Calculated properties

- Cu2FeGeSe4 (space group Fmm2), Zn substituting for Cu, 1 in 8: DFT (r2SCAN) density of states within about 0.4 eV of the Fermi level 0.269 states/eV per atom, net spin moment of the cell 0.000 μB, largest spin moment on one atom 3.334 μB
- La2Sn2O7 (space group Fd-3m), Ge substituting for O (next to 2 Sn), 1 in 28: hybrid DFT (HSE06) substitution energy 9.06 eV